AlBN2 (space group P-6m2, hexagonal), pressure: 1.5 GPa by MS2 => direction-averaged hole mass m_h (harmonic mean) 1.835 m_e